Calculated properties

bare Ru(0001), reaction Hf(NMe2)4 → Hf(NMe2)3* + NMe2* (Hf(NMe2)4 = tetrakis(dimethylamido)hafnium) at a full inhibitor layer of aniline (bound by aniline → C6H6N* + ½ H2; 1.9 per nm²), 1.57 nm² cell, gas at 10 Pa by transition-state theory on rev-vdW-DF2//r²SCAN+rVV10 (remark: not checked against measurements; from a constrained structure, not a true saddle; with estimated vibrations) => common logarithm of the net per-site reaction rate in s⁻¹ at 150 °C, competition from other reactions ignored -13.5, common logarithm of the net per-site reaction rate in s⁻¹ at 250 °C, competition from other reactions ignored -12.2, common logarithm of the net per-site reaction rate in s⁻¹ at 350 °C, competition from other reactions ignored -11.4
bare (111) face of copper, reaction HfCl4 → HfCl3* + Cl* at a full inhibitor layer of butyl(dimethylamino)dimethylsilane (bound by SiMe2(nBu)(NMe2) → SiC8H20N* + ½ H2; 1.3 per nm²), less one molecule per cell,, 1.48 nm² periodic slab, gas held at 10 Pa by transition-state theory on optB88-vdW//r²SCAN+rVV10 (remark: not checked against measurements; the product can fall back, so it assumes a further step that takes 1 s; with estimated vibrations) => common logarithm of the net per-site reaction rate in s⁻¹ at 150 °C, competition from other reactions ignored -0.4, common logarithm of the net per-site reaction rate in s⁻¹ at 250 °C, competition from other reactions ignored -2.1, common logarithm of the net per-site reaction rate in s⁻¹ at 350 °C, competition from other reactions ignored -3.7
amorphous WO3 with 4.1 OH per nm² (a model of tungsten's native oxide), reaction [C4H12NSi]H* + MoO2Cl2 → [C4H12NSi]MoO2Cl* + HCl at a full inhibitor layer of bis(dimethylamino)dimethylsilane (bound by SiMe2(NMe2)2 + 2 H* → SiC4H13N* + C2H7N; 2.0 per nm²), 1.46 nm² cell, gas at 10 Pa by transition-state theory on rev-vdW-DF2//r²SCAN+rVV10 (remark: not checked against measurements; a product has no bond to the surface, and might desorb; from a constrained structure, not a true saddle; one patch of a glass that a learned potential made; other bonds change too; the reference layer relaxed to a lower form; with estimated vibrations) => common logarithm of the net per-site reaction rate in s⁻¹ at 250 °C, competition from other reactions ignored -1.7, common logarithm of the net per-site reaction rate in s⁻¹ at 400 °C, competition from other reactions ignored -1.5, common logarithm of the net per-site reaction rate in s⁻¹ at 550 °C, competition from other reactions ignored -1.3
bare (110) face of molybdenum, reaction [C4H9S]* + InMe3 → Me* + [C4H9S]InMe2 (InMe3 = trimethylindium) at a full inhibitor layer of butanethiol (bound by BuSH → C4H9S* + ½ H2; 5.9 per nm²), 1.54 nm² periodic slab, gas held at 10 Pa by transition-state theory on r²SCAN+rVV10 (remark: not checked against measurements; from a constrained structure, not a true saddle; other bonds change too; the top may be a constrained point on the way into the layer; with estimated vibrations) => common logarithm of the net per-site reaction rate in s⁻¹ at 150 °C, competition from other reactions ignored -31.5, common logarithm of the net per-site reaction rate in s⁻¹ at 250 °C, competition from other reactions ignored -25.5, common logarithm of the net per-site reaction rate in s⁻¹ at 350 °C, competition from other reactions ignored -21.4
amorphous SiO2 with 4.1 OH per nm², reaction O-[C4H12NSi]* + AlMe3 → O-AlMe2* + [C4H12NSi]Me (AlMe3 = trimethylaluminium) at a full inhibitor layer of bis(dimethylamino)dimethylsilane (bound by SiMe2(NMe2)2 + H* → SiC4H12N* + C2H7N; 2.1 per nm²), less one molecule per cell,, 1.45 nm² cell, gas at 10 Pa by transition-state theory on r²SCAN+rVV10 (remark: not checked against measurements; one patch of a glass that a learned potential made; the reference layer relaxed to a lower form; the slab has a lower form; with estimated vibrations) => common logarithm of the net per-site reaction rate in s⁻¹ at 150 °C, competition from other reactions ignored -12.5, common logarithm of the net per-site reaction rate in s⁻¹ at 250 °C, competition from other reactions ignored -9.8, common logarithm of the net per-site reaction rate in s⁻¹ at 350 °C, competition from other reactions ignored -8.2
clean TiSi2(001) with the C54 structure, reaction MoCp2H2 → C10H11Mo* + H* (by C-H scission, with further changes of bonds; MoCp2H2 = bis(cyclopentadienyl)dihydridomolybdenum), 1.57 nm² periodic slab, gas held at 10 Pa by transition-state theory on optB88-vdW//r²SCAN+rVV10 (remark: r2SCAN+rVV10 missed its lab check on sticking probabilities; a higher saddle may lie on the way; assumes that the H is carried off; other bonds change too; the adsorbed molecule has a nearly broken bond; the slab has a lower form; with estimated vibrations) => common logarithm of the net per-site reaction rate in s⁻¹ at 150 °C, competition from other reactions ignored 4.2, common logarithm of the net per-site reaction rate in s⁻¹ at 250 °C, competition from other reactions ignored 4.2, common logarithm of the net per-site reaction rate in s⁻¹ at 350 °C, competition from other reactions ignored 4.1, common logarithm of the net per-site reaction rate in s⁻¹ at 450 °C, competition from other reactions ignored 4.1
hydroxylated monoclinic ZrO2 (-111) surface with a bridging OH density of 4.5 nm⁻², reaction O-H* + HfCl4 → O-HfCl3* + HCl at a full inhibitor layer of butanal (bound by butanal + H* → C4H9O*; 3.0 per nm²), 1.33 nm² periodic slab, gas held at 10 Pa by transition-state theory on rev-vdW-DF2//r²SCAN+rVV10 (remark: not checked against measurements; a lower path may exist; from a constrained structure, not a true saddle; other bonds change too; the top may be a constrained point on the way into the layer; with estimated vibrations) => common logarithm of the net per-site reaction rate in s⁻¹ at 150 °C, competition from other reactions ignored -2.8, common logarithm of the net per-site reaction rate in s⁻¹ at 250 °C, competition from other reactions ignored -2.3, common logarithm of the net per-site reaction rate in s⁻¹ at 350 °C, competition from other reactions ignored -2.1
amorphous HfO2 with 6.7×10¹⁴ OH/cm², reaction [C4H9S]* + Hf(NEtMe)4 → NEtMe* + [C4H9S]Hf(NEtMe)3 (Hf(NEtMe)4 = tetrakis(ethylmethylamido)hafnium) at a full inhibitor layer of butanethiol (bound by BuSH + OH* → C4H9S* + H2O; 3.3 per nm²), 1.19 nm² periodic slab, gas held at 10 Pa by transition-state theory on rev-vdW-DF2//r²SCAN+rVV10 (remark: not checked against measurements; from a constrained structure, not a true saddle; one patch of a glass that a learned potential made; with estimated vibrations) => common logarithm of the net per-site reaction rate in s⁻¹ at 150 °C, competition from other reactions ignored -13.4, common logarithm of the net per-site reaction rate in s⁻¹ at 250 °C, competition from other reactions ignored -12.3, common logarithm of the net per-site reaction rate in s⁻¹ at 350 °C, competition from other reactions ignored -11.4